Relaxed structures from a DFT study of Ge on Si's site next to interstitial F in SiO2 (P3221)

They can include metastable forms and reference structures, such as a clean host or a free molecule. Learned potentials proposed many of the starting structures, and made any amorphous part.

A periodic cell (FGeO96Si47, net moment 1 μB), relaxed in HSE06:
145
Lattice="-12.4556 4.3147 0 -2.4911 -12.9442 0 7.4733 4.3147 10.9336" pbc="T T T"
Si -6.106 -10.64 0.007
Si -8.64 -6.398 0.038
Si -1.233 -2.113 0.008
Ge -13.745 -6.36 0.083
O -12.108 -6.204 0.62
O -4.671 -10.369 0.697
O -7.219 -6.102 0.736
O -2.271 -6.114 0.659
O -9.77 -1.836 0.718
O -4.768 -1.807 0.718
O -12.262 2.479 0.702
O -7.219 2.534 0.696
O -4.741 -6.83 1.13
O -12.264 -2.591 1.098
O -2.282 -2.569 1.142
O -7.263 -2.538 1.088
O -9.733 1.85 1.074
O -4.704 1.864 1.119
O -9.672 -6.894 1.175
O -2.162 -10.768 1.594
Si -11.125 -6.625 1.824
Si -1.23 -6.599 1.795
Si -8.672 -2.272 1.816
Si -3.699 -2.265 1.837
Si -11.16 2.045 1.793
Si -6.144 2.074 1.812
Si -6.158 -6.581 1.852
Si -3.727 -10.737 1.958
O -11.652 -7.967 2.539
O -1.774 -7.932 2.514
O -9.144 -3.631 2.538
O -11.575 0.643 2.472
O -6.623 0.697 2.502
O -1.723 0.78 2.516
O -6.65 -7.946 2.551
O -4.193 -3.612 2.564
O -11.014 -5.446 2.922
O -1.047 -5.427 2.893
O -8.498 -1.104 2.915
O -3.533 -1.093 2.933
O 1.407 -1.124 2.923
O -6.041 3.214 2.947
O -6.018 -5.447 2.99
O -3.818 -9.593 3.099
Si -10.086 -4.341 3.636
Si -0.079 -4.341 3.584
Si -7.555 -0.004 3.621
Si -2.595 0.016 3.628
Si -10.113 4.289 3.645
Si -7.587 -8.642 3.665
Si -2.687 -8.589 3.675
Si -5.12 -4.307 3.682
O -11.04 -3.253 4.341
O -0.98 -3.194 4.264
O -8.506 1.088 4.327
O -8.524 -7.545 4.379
O -3.503 -7.418 4.403
O -6.095 -3.217 4.355
O -3.543 1.064 4.395
O 1.404 1.064 4.363
O -1.728 -9.35 4.727
O 0.83 -5.039 4.717
O -6.614 -0.686 4.744
O -1.571 -0.663 4.67
O -9.143 -5.021 4.752
O -4.185 -4.935 4.839
O -9.178 3.59 4.755
O -4.175 3.593 4.784
Si 1.294 -6.398 5.444
Si -1.079 -2.024 5.366
Si -8.644 2.241 5.447
Si 1.271 2.247 5.448
Si -8.669 -6.375 5.478
Si -3.67 -6.295 5.529
Si -6.17 -2.054 5.47
Si -3.681 2.234 5.492
O 0.339 -1.782 6.087
O -7.211 2.534 6.118
O 2.705 2.519 6.131
O -7.249 -6.111 6.195
O -4.723 -1.863 6.162
O -9.741 -1.833 6.157
O -2.272 2.509 6.218
O -2.263 -6.022 6.256
O -2.153 -2.457 6.477
O -4.744 -6.828 6.611
O 0.218 -6.835 6.56
O 2.783 -2.55 6.598
O -7.242 -2.475 6.595
O -4.75 1.754 6.6
O 0.226 1.799 6.593
O -7.255 6.136 6.594
Si -3.567 -2.287 7.2
Si -6.17 -6.557 7.3
Si -1.173 -6.559 7.315
Si -8.676 -2.256 7.291
Si 1.345 -2.249 7.261
Si -6.183 2.053 7.264
Si -1.187 2.051 7.319
Si 3.764 2.095 7.27
O -3.866 -3.754 7.838
O -1.67 -7.937 7.986
O 3.332 -7.941 8.012
O 0.805 -3.592 7.964
O -6.721 0.71 7.965
O -1.649 0.683 8.035
O 3.308 0.736 8.004
O -4.156 5.059 8.064
O 3.863 3.291 8.347
O 3.867 -5.399 8.396
O -5.976 -5.339 8.356
O -3.474 -1.174 8.365
O 1.454 -1.081 8.369
O -6.037 3.223 8.36
O -1.05 3.215 8.429
O -0.989 -5.445 8.464
Si -4.887 -4.325 8.938
Si 2.358 -8.626 9.104
Si -0.066 -4.302 9.121
Si -2.592 -0.05 9.12
Si -7.672 0.045 9.087
Si 2.361 0.032 9.101
Si -5.106 4.29 9.12
Si -0.111 4.329 9.113
O -5.604 -2.858 9.29
O 3.838 -3.143 9.749
O 1.477 -7.496 9.838
O -1.02 -3.227 9.844
O -3.563 1.028 9.819
O 1.408 1.138 9.782
O -1.043 5.461 9.789
O -6.072 5.343 9.851
O -4.135 -4.957 10.204
O 0.911 -4.959 10.221
O 5.704 3.521 10.205
O -4.177 3.551 10.209
O -1.681 -0.733 10.262
O -6.755 -0.58 10.252
O 3.263 -0.648 10.254
O 0.811 3.652 10.251
F -7.134 -3.516 10.466
Si 3.759 -2.031 10.917
Si -3.708 2.19 10.93
Si 1.287 2.267 10.927
Si -1.167 6.606 10.916

A periodic cell (FGeO96Si47, charge -1), relaxed in HSE06:
145
Lattice="-12.4556 4.3147 0 -2.4911 -12.9442 0 7.4733 4.3147 10.9336" pbc="T T T"
Si -6.149 -10.726 0.046
Si -8.626 2.332 0.007
Si -8.657 -6.402 0.069
O -2.289 -6.115 0.576
O -4.726 -10.505 0.738
O -12.14 -5.986 0.705
O -9.759 -1.853 0.681
O -4.78 -1.824 0.697
O -12.246 2.499 0.715
O -7.206 2.552 0.736
O -7.235 -6.137 0.779
O -12.263 -2.582 0.981
O -4.737 -6.801 1.145
O -7.264 -2.555 1.098
O -2.286 -2.548 1.065
O -9.714 1.869 1.103
O -2.165 -11.158 1.214
O -9.713 -6.886 1.177
O -4.738 1.758 1.155
Si -1.218 -6.587 1.689
Si -3.599 -10.906 1.838
Si -11.17 -6.575 1.815
Si -8.688 -2.289 1.803
Si -3.689 -2.262 1.802
Si -11.147 2.064 1.805
Si -6.15 -6.575 1.881
Si -6.156 2.056 1.851
O -1.693 -7.916 2.446
O -11.696 -7.95 2.479
O -9.159 -3.642 2.536
O -11.561 0.653 2.465
O -6.678 0.699 2.542
O -6.594 -7.944 2.606
O -4.163 -3.605 2.557
O -1.627 0.701 2.603
O -1.038 -5.407 2.782
O -8.548 -1.11 2.897
O -3.538 -1.079 2.883
O -3.566 -9.718 2.953
O -10.987 -5.49 3.006
O -6.027 -5.406 2.986
O 1.399 -1.13 2.961
O -5.996 3.204 2.972
Si -0.094 -4.346 3.538
Si -2.582 -8.621 3.583
Si -7.627 -0.012 3.634
Si -10.111 4.312 3.616
Si -7.549 -8.651 3.698
Si -10.067 -4.356 3.663
Si -5.084 -4.302 3.684
Si -2.605 -0.012 3.655
O -1.007 -3.219 4.228
O -3.48 -7.506 4.321
O -8.582 1.081 4.331
O -8.492 -7.548 4.395
O -11.024 -3.268 4.364
O -6.016 -3.208 4.406
O -3.568 1.062 4.379
O 1.423 1.085 4.364
O -1.587 -9.292 4.668
O 0.787 -5.066 4.68
O -9.143 3.623 4.713
O -9.098 -5.011 4.776
O -4.139 -5.01 4.781
O -1.737 -0.765 4.788
O -6.704 -0.705 4.756
O -4.152 3.579 4.824
Si 1.298 -6.389 5.435
Si -1.268 -2.17 5.424
Si -8.714 2.251 5.436
Si 1.338 2.299 5.418
Si -8.626 -6.373 5.491
Si -3.647 -6.385 5.459
Si -6.19 -2.036 5.506
Si -3.718 2.189 5.52
O -9.733 -1.78 6.119
O 2.77 2.526 6.122
O -7.203 -6.1 6.191
O -2.248 -6.116 6.206
O -4.787 -1.721 6.218
O -7.305 2.484 6.173
O 0.085 -1.891 6.255
O -2.313 2.406 6.272
O -2.41 -2.791 6.372
O -4.73 -6.917 6.524
O 2.628 -2.499 6.514
O 0.251 -6.813 6.584
O -7.272 -2.5 6.605
O -4.834 1.732 6.59
O 0.259 1.928 6.552
O -7.21 6.121 6.608
Si -6.126 -6.634 7.271
Si -1.158 -6.549 7.311
Si -3.682 -2.29 7.253
Si 1.25 -2.259 7.304
Si -8.702 -2.22 7.285
Si -6.248 2.028 7.308
Si -1.135 2.111 7.328
Si 3.802 2.067 7.272
O -4.167 4.94 7.925
O -1.599 -7.908 8.047
O 3.259 -7.901 7.983
O -4.25 -3.57 8.038
O 3.299 0.71 7.98
O 0.874 -3.619 8.078
O -6.77 0.726 8.077
O -3.107 -1.111 8.165
O -1.394 0.775 8.168
O -5.925 -5.549 8.425
O -1.02 -5.39 8.419
O 3.814 -5.361 8.379
O 1.411 -1.059 8.371
O -6.087 3.227 8.375
O 3.903 3.228 8.386
O -1.056 3.341 8.367
Si 2.358 -8.626 9.104
Si -5.143 -4.335 9.15
Si -2.445 -0.013 9.101
Si 2.326 0.053 9.089
Si -5.097 4.286 9.066
Si -0.101 4.378 9.132
Si -0.079 -4.32 9.169
Si 4.664 -4.228 9.162
F -5.385 -1.344 9.202
O 3.68 -3.025 9.65
O -3.489 1.054 9.72
O 1.379 1.184 9.736
O 1.413 -7.555 9.843
O -5.997 5.403 9.795
O -1.027 5.491 9.822
O -6.261 -3.511 9.931
O -1.023 -3.224 9.87
O -4.144 3.567 10.148
O -4.08 -4.937 10.221
O 5.789 3.592 10.191
O 0.832 -5.039 10.287
O -1.651 -0.709 10.319
O 3.198 -0.577 10.293
O 0.773 3.658 10.28
O 5.243 -4.815 10.537
Ge -6.158 -1.928 10.735
Si -3.678 2.191 10.845
Si 3.708 -1.992 10.887
Si 6.282 2.241 10.909
Si 1.266 2.268 10.923

A periodic cell (FGeO96Si47, net moment 1 μB), relaxed in DD-r2SCAN (41.7% exact exchange):
145
Lattice="-12.2604 4.2471 0 -2.4521 -12.7414 0 7.3562 4.2471 10.7833" pbc="T T T"
Si -6.008 -10.446 0.007
Si -8.511 -6.278 0.038
Si -1.209 -2.051 0.016
Ge -13.546 -6.255 0.12
O -11.909 -6.13 0.593
O -2.203 -6.012 0.619
O -4.568 -10.199 0.663
O -7.08 -6.012 0.695
O -9.585 -1.813 0.672
O -4.654 -1.769 0.674
O -12.03 2.434 0.665
O -7.067 2.515 0.654
O -4.635 -6.727 1.145
O -12.044 -2.558 1.122
O -7.11 -2.498 1.108
O -9.535 1.83 1.104
O -4.597 1.829 1.136
O -9.499 -6.794 1.187
O -2.207 -2.528 1.169
O -2.119 -10.598 1.628
Si -10.955 -6.553 1.806
Si -6.061 -6.505 1.827
Si -1.215 -6.513 1.776
Si -8.533 -2.264 1.791
Si -3.638 -2.252 1.814
Si -10.975 1.988 1.777
Si -6.045 2.021 1.788
Si -3.68 -10.587 1.943
O -11.406 0.584 2.409
O -6.557 0.646 2.424
O -1.735 0.729 2.45
O -11.499 -7.891 2.483
O -6.575 -7.869 2.482
O -1.793 -7.836 2.457
O -9.029 -3.623 2.464
O -4.16 -3.604 2.482
O -10.881 -5.4 2.916
O -1.064 -5.371 2.892
O 1.353 -1.153 2.934
O -8.398 -1.132 2.915
O -3.514 -1.122 2.943
O -5.96 -5.405 2.985
O -5.974 3.117 2.951
O -3.808 -9.475 3.093
Si -0.106 -4.269 3.537
Si -7.501 -8.508 3.621
Si -2.692 -8.454 3.632
Si -9.967 -4.274 3.584
Si -5.073 -4.244 3.626
Si -7.469 -0.008 3.57
Si -2.597 0.016 3.586
Si -9.986 4.212 3.612
O -10.904 -3.157 4.237
O -0.986 -3.089 4.157
O -8.406 1.1 4.238
O -8.427 -7.385 4.279
O -3.501 -7.269 4.317
O -6.028 -3.13 4.252
O -3.533 1.092 4.3
O 1.351 1.072 4.292
O -1.736 -9.169 4.699
O -9.039 -4.9 4.727
O 0.779 -4.917 4.703
O -6.529 -0.635 4.709
O -1.582 -0.602 4.656
O -9.052 3.566 4.739
O -4.144 -4.816 4.8
O -4.141 3.585 4.769
Si -1.045 -1.963 5.288
Si -8.529 -6.252 5.403
Si 1.279 -6.278 5.37
Si -6.06 -2.004 5.389
Si -8.498 2.217 5.381
Si -3.615 2.226 5.423
Si 1.259 2.235 5.383
Si -3.605 -6.168 5.456
O -9.546 -1.808 6.03
O -4.602 -1.844 6.034
O 0.386 -1.748 5.963
O -7.052 2.474 6.006
O 2.707 2.492 6.011
O -7.093 -6.012 6.065
O -2.174 -5.928 6.118
O -2.187 2.47 6.09
O -2.06 -2.429 6.424
O 0.264 -6.739 6.516
O -7.087 -2.444 6.531
O -7.099 6.038 6.545
O -4.623 -6.698 6.574
O 2.782 -2.517 6.552
O -4.623 1.729 6.562
O 0.272 1.782 6.56
Si -3.487 -2.283 7.093
Si -6.068 -6.459 7.204
Si -1.146 -6.479 7.213
Si -8.529 -2.246 7.186
Si 1.331 -2.235 7.162
Si -6.071 1.994 7.176
Si -1.161 2.004 7.226
Si 3.713 2.043 7.172
O -3.808 -3.746 7.694
O -1.679 -7.849 7.839
O 0.762 -3.576 7.817
O -6.622 0.653 7.841
O 3.261 -7.859 7.871
O -1.65 0.638 7.895
O 3.224 0.684 7.853
O -4.116 4.955 7.926
O 3.781 -5.351 8.307
O -5.923 -5.26 8.272
O -3.44 -1.203 8.275
O 1.393 -1.102 8.291
O -5.977 3.141 8.283
O 3.775 3.2 8.276
O -1.006 -5.397 8.382
O -1.079 3.139 8.355
Si -4.829 -4.247 8.807
Si 2.293 -8.487 8.985
Si -0.103 -4.231 8.994
Si -2.588 -0.051 8.994
Si -7.577 0.035 8.969
Si 2.29 0.031 8.974
Si -5.061 4.231 9
Si -0.148 4.269 8.991
O -5.517 -2.753 9.091
O 3.754 -3.067 9.589
O -3.551 1.045 9.647
O 1.359 1.16 9.616
O -1.055 5.426 9.625
O 1.425 -7.327 9.659
O -1.047 -3.134 9.666
O -6.014 5.31 9.678
O -4.102 -4.827 10.096
O 0.86 -4.833 10.12
O 3.184 -0.605 10.141
O -4.149 3.536 10.113
O 5.583 3.518 10.121
O 0.768 3.637 10.143
O -1.694 -0.679 10.163
O -6.688 -0.562 10.153
F -6.986 -3.461 10.362
Si 3.704 -1.981 10.766
Si -3.654 2.173 10.782
Si 1.273 2.257 10.778
Si -1.142 6.54 10.77

A periodic cell (FGeO96Si47, charge -1), relaxed in DD-r2SCAN (41.7% exact exchange):
145
Lattice="-12.2604 4.2471 0 -2.4521 -12.7414 0 7.3562 4.2471 10.7833" pbc="T T T"
Si -8.476 2.314 0.009
Si -6.034 -10.536 0.05
Si -8.487 -6.265 0.072
O -2.2 -6.003 0.531
O -11.886 -5.912 0.587
O -9.547 -1.807 0.635
O -4.642 -1.787 0.648
O -4.601 -10.345 0.699
O -7.054 -6.035 0.736
O -11.992 2.46 0.657
O -7.04 2.517 0.679
O -12.015 -2.531 1.007
O -7.091 -2.497 1.133
O -2.188 -2.514 1.09
O -9.503 1.836 1.14
O -2.074 -10.936 1.238
O -9.507 -6.754 1.197
O -4.599 -6.683 1.18
O -4.613 1.725 1.178
Si -1.18 -6.494 1.667
Si -3.519 -10.74 1.826
Si -10.987 -6.472 1.759
Si -8.532 -2.262 1.784
Si -3.604 -2.243 1.778
Si -10.951 2.02 1.783
Si -6.045 2.004 1.822
Si -6.025 -6.485 1.868
O -11.535 -7.836 2.395
O -1.683 -7.82 2.381
O -11.396 0.619 2.413
O -6.504 -7.852 2.542
O -9.031 -3.616 2.465
O -4.114 -3.58 2.491
O -6.598 0.654 2.47
O -1.591 0.658 2.55
O -1.043 -5.35 2.785
O -8.441 -1.123 2.907
O -3.49 -1.09 2.877
O 1.354 -1.123 2.94
O -3.533 -9.584 2.955
O -10.875 -5.398 2.953
O -5.95 -5.349 2.993
O -5.929 3.124 2.959
Si -2.569 -8.462 3.539
Si -0.121 -4.262 3.499
Si -7.462 -8.508 3.645
Si -9.954 -4.274 3.599
Si -5.028 -4.216 3.641
Si -7.536 0.003 3.591
Si -2.578 -0.001 3.613
Si -9.98 4.274 3.552
O -1.031 -3.115 4.129
O -3.455 -7.319 4.22
O -8.476 1.123 4.232
O -8.394 -7.385 4.292
O -10.881 -3.152 4.257
O -5.944 -3.093 4.309
O -3.531 1.099 4.278
O 1.374 1.138 4.254
O -1.592 -9.076 4.655
O -9.014 -4.899 4.735
O 0.741 -4.923 4.675
O -6.623 -0.628 4.741
O -9.027 3.631 4.673
O -4.099 -4.866 4.77
O -1.744 -0.707 4.783
O -4.12 3.572 4.797
Si 1.33 2.306 5.344
Si 1.284 -6.254 5.366
Si -8.493 -6.248 5.411
Si -3.581 -6.242 5.39
Si -1.247 -2.114 5.359
Si -6.084 -1.962 5.441
Si -3.649 2.187 5.445
Si -8.565 2.264 5.354
O -9.543 -1.74 6.01
O -7.136 2.477 6.032
O 2.775 2.501 6
O -7.057 -5.996 6.063
O -2.167 -6.003 6.091
O 0.128 -1.862 6.134
O -4.671 -1.678 6.116
O -2.229 2.395 6.142
O -2.336 -2.76 6.33
O -4.615 -6.797 6.475
O 0.29 -6.709 6.533
O -7.123 -2.454 6.55
O 2.643 -2.434 6.468
O -4.715 1.705 6.537
O 0.308 1.908 6.502
O -7.058 6.021 6.556
Si -6.033 -6.555 7.165
Si -1.13 -6.464 7.217
Si -3.628 -2.289 7.174
Si -8.56 -2.205 7.192
Si 1.245 -2.242 7.21
Si -6.147 1.985 7.195
Si 3.749 2.015 7.174
Si -1.104 2.057 7.223
O 3.183 -7.824 7.831
O 3.212 0.661 7.831
O -4.135 4.811 7.757
O -1.61 -7.827 7.892
O -4.253 -3.568 7.89
O 0.848 -3.61 7.931
O -6.729 0.689 7.901
O -1.405 0.699 7.982
O -3.076 -1.185 8.165
O 3.72 -5.328 8.322
O 1.352 -1.08 8.307
O -6.024 3.135 8.301
O 3.813 3.136 8.313
O -1.063 3.227 8.312
O -5.889 -5.524 8.361
O -1.024 -5.349 8.356
Si -5.043 4.218 8.933
Si 2.294 -8.492 8.98
Si -5.121 -4.288 9.033
Si 4.564 -4.161 9.034
F -5.396 -1.338 8.986
Si -2.415 -0.021 8.988
Si 2.262 0.052 8.97
Si -0.122 4.304 9.012
Si -0.095 -4.251 9.052
O 3.601 -2.956 9.512
O -3.441 1.07 9.56
O 1.335 1.2 9.584
O -5.923 5.361 9.615
O 1.369 -7.39 9.671
O -1.015 -3.123 9.703
O -1.035 5.435 9.657
O -6.225 -3.446 9.788
O -4.092 3.552 10.033
O -4.055 -4.831 10.114
O 5.674 3.578 10.094
O 0.807 -4.915 10.195
O -1.601 -0.631 10.223
O 3.139 -0.535 10.177
O 0.759 3.645 10.174
O 5.182 -4.691 10.403
Ge -6.064 -1.879 10.568
Si 3.672 -1.937 10.744
Si -3.595 2.186 10.695
Si 6.206 2.229 10.755
Si 1.272 2.261 10.781

A periodic cell (FGeO96Si47, net moment 1 μB), relaxed in r2SCAN:
145
Lattice="-12.2978 4.2601 0 -2.4596 -12.7802 0 7.3787 4.2601 10.8319" pbc="T T T"
Si -6.03 -10.476 0.015
Si -8.533 -6.28 0.033
Ge -13.568 -6.249 0.019
Si -11.024 -2.051 0.004
Si -6.086 -1.987 0.001
Si -1.208 -2.039 0.017
Si -8.519 2.277 0.009
O -4.559 -10.244 0.644
O -11.927 -6.044 0.582
O -2.183 -6.025 0.603
O -12.035 2.494 0.628
O -7.077 -6.022 0.675
O -9.571 -1.795 0.656
O -4.628 -1.77 0.656
O -7.067 2.503 0.661
O -7.092 -2.515 1.148
O -9.551 1.787 1.143
O -9.52 -6.809 1.199
O -4.622 -6.763 1.17
O -12.04 -2.55 1.157
O -2.173 -2.543 1.21
O -4.583 1.819 1.182
O -2.078 -10.804 1.547
Si -10.999 -6.551 1.801
Si -6.075 -6.537 1.832
Si -1.206 -6.543 1.784
Si -8.543 -2.279 1.806
Si -3.636 -2.276 1.829
Si -11.019 1.988 1.78
Si -6.052 2.006 1.821
Si -3.649 -10.699 1.907
O -11.564 -7.923 2.434
O -1.772 -7.904 2.436
O -11.501 0.574 2.387
O -6.56 0.607 2.446
O -1.735 0.657 2.427
O -6.599 -7.923 2.468
O -9.056 -3.663 2.453
O -4.174 -3.651 2.471
O -1.11 -5.412 2.941
O -10.93 -5.435 2.971
O -6.003 -5.441 3.018
O -8.443 -1.154 2.963
O -3.554 -1.155 2.993
O 1.333 -1.173 2.964
O -6.014 3.108 3.001
O -3.742 -9.588 3.083
Si -7.533 -8.529 3.641
Si -2.679 -8.501 3.635
Si -10.002 -4.282 3.607
Si -5.095 -4.268 3.644
Si -0.145 -4.279 3.561
Si -7.5 -0.016 3.61
Si -2.618 0.006 3.607
Si -10.03 4.238 3.605
O -10.95 -3.138 4.235
O -1.039 -3.089 4.18
O -8.446 1.125 4.245
O -8.467 -7.383 4.283
O -3.541 -7.314 4.294
O -6.056 -3.135 4.269
O -3.559 1.125 4.283
O 1.326 1.098 4.275
O 0.776 -4.894 4.738
O -1.612 -0.583 4.725
O -1.713 -9.157 4.753
O -9.065 -4.878 4.781
O -4.15 -4.833 4.829
O -6.564 -0.626 4.781
O -9.072 3.622 4.752
O -4.142 3.635 4.81
Si -1.063 -1.966 5.338
Si -8.541 -6.253 5.434
Si 1.298 -6.272 5.392
Si -6.078 -2.018 5.437
Si -3.613 2.249 5.441
Si 1.282 2.249 5.405
Si -8.515 2.257 5.397
Si -3.606 -6.212 5.461
O -9.537 -1.78 6.026
O 0.397 -1.746 5.984
O -7.046 2.528 6.007
O 2.76 2.486 6.006
O -7.078 -6.008 6.073
O -2.149 -5.97 6.103
O -4.6 -1.847 6.068
O -2.159 2.489 6.09
O -2.051 -2.454 6.51
O 0.306 -6.76 6.571
O -4.606 -6.746 6.616
O -7.087 -2.487 6.607
O 2.814 -2.502 6.595
O -4.613 1.735 6.602
O 0.31 1.776 6.607
O -7.079 6.051 6.612
Si -6.072 -6.495 7.234
Si -1.136 -6.51 7.241
Si -8.56 -2.259 7.224
Si -3.504 -2.298 7.162
Si 1.341 -2.246 7.201
Si -6.086 2.005 7.198
Si 3.738 2.026 7.207
Si -1.149 2.001 7.253
O -3.836 -3.779 7.76
O 0.779 -3.617 7.839
O -6.666 0.639 7.821
O -1.671 -7.899 7.863
O 3.216 -7.903 7.869
O -1.654 0.613 7.901
O 3.239 0.642 7.867
O -4.134 4.933 7.926
O -5.952 -5.313 8.348
O 3.742 3.179 8.339
O -1.036 -5.417 8.426
O 3.767 -5.373 8.366
O -3.476 -1.207 8.354
O 1.371 -1.121 8.362
O -6.013 3.127 8.355
O -1.089 3.129 8.411
Si -4.86 -4.278 8.894
Si 2.258 -8.513 9.022
Si -0.114 -4.242 9.033
Si -2.599 -0.035 9.041
Si 2.288 0.031 9.021
Si -7.618 0.059 8.993
Si -5.084 4.247 9.041
Si -0.146 4.277 9.035
O -5.547 -2.797 9.232
O 3.736 -3.037 9.595
O 1.346 1.185 9.638
O 1.376 -7.337 9.684
O -1.071 -3.118 9.681
O -3.569 1.089 9.67
O -6.048 5.352 9.701
O -1.076 5.445 9.654
F -7.322 -3.248 10.116
O -4.121 -4.843 10.2
O 0.845 -4.827 10.196
O -1.686 -0.637 10.229
O 3.19 -0.57 10.222
O -6.696 -0.467 10.21
O -4.152 3.595 10.186
O 5.563 3.553 10.192
O 0.775 3.674 10.219
Si 3.721 -1.974 10.816
